Within DFT (r2SCAN), VRhGa2 [P-3m1] is found to have a magnetic moment of 0.00 μB/atom.

Within DFT (r2SCAN), InGeSbO6 [P312] is found to have a magnetic moment of 0.00 μB/atom.

Y2ZrN2S2 [Pnma] was studied in PET-MAD, harmonic, on a structure that the potential relaxed and DFT didn't, where its MLIP-predicted lowest ω_opt(Γ) (< 0 if imaginary) equals 55 cm^-1, its highest Γ-point phonon frequency without LO-TO splitting (machine-learning potential) equals 699 cm^-1, its MLIP-predicted frequency of the softest cell-doubling mode (negative for an unstable mode) equals 35 cm^-1, its most negative phonon frequency (MLIP, 0 if no imaginary modes) equals 0 cm^-1, its upper limit of the phonon spectrum predicted by an ML potential equals 722 cm^-1 and its MLIP-predicted mean phonon wavenumber equals 288 cm^-1.

Within DFT (r2SCAN), LiFe4N4 [P-43m] is found to have a shear elastic modulus of 70 GPa and a Young modulus of 182 GPa.

Within DFT (r2SCAN), LaNb3Ga2B4 [C2/c] is found to have a volume of 14.8 Å^3/atom.

Within DFT (r2SCAN), CaFeCuAs2 [I-4m2] is found to have a ρ of 5.54 g/cm^3, an E_coh per atom of 3.86 eV per atom and a DOS at the Fermi level of 0.12 per eV per atom.

Within r2SCAN+rVV10, RuSiO5 [P4/nmm] is found to have a volume of 11.1 Å^3/atom.

Within r2SCAN+rVV10, MgSnSe [P4/nmm] is found to have a ρ of 5.16 g/cm^3, an E_hull (compound itself excluded from the hull) of 72 meV/atom, an E_coh per atom of 3.57 eV per atom and a DOS at the Fermi level of 0.16 per eV per atom.

YMnC2 [Amm2] was studied in DFT (r2SCAN), where its highest magnetic moment on any atom equals 2.52 Bohr magnetons, its magnetisation μ_0M equals 0.57 T, its magnitude of the spin polarisation of the Fermi-level density of states equals 23 % and its min(E_non-FM) − E_FM equals 25 meV per magnetic atom.

V2CuSn [P4/nmm] was studied in DFT (r2SCAN), where its enthalpy of formation equals -0.01 eV per atom.

Within r2SCAN+rVV10, RhVS3 [Pna21] is found to have a highest magnetic moment on any atom of 1.66 Bohr magnetons, a magnetisation μ_0M of 0.29 T and a min(E_non-FM) − E_FM of 6 meV per magnetic atom.

Within DFT (r2SCAN), Ba2Ti2Te5 [Pm] (remark: the magnetic order is undecided) is found to have a magnetic moment of 0.22 μB/atom.

Within r2SCAN+rVV10, Y2Zr2O4NI3 [P21/m] is found to have a volume of 20.6 Å^3/atom.

LiMg2Ti4VN8 [P-4m2] was studied in DFT (PBEsol), where its shear elastic modulus equals 176 GPa and its Young modulus equals 425 GPa.

Co3WN5 [Cm] was studied in DFT (r2SCAN), where its highest magnetic moment on any atom equals 2.27 Bohr magnetons, its magnetisation μ_0M equals 0.00 T, its magnitude of the spin polarisation of the Fermi-level density of states equals 0.00 % and its min(E_non-FM) − E_FM equals -33 meV per magnetic atom.

Mn7Co9B4 [Cmmm] was studied in DFT (r2SCAN), where its ρ equals 7.69 g/cm^3, its E_hull (compound itself excluded from the hull) equals 99 meV/atom, its E_coh per atom equals 4.69 eV per atom and its DOS at the Fermi level equals 0.61 per eV per atom.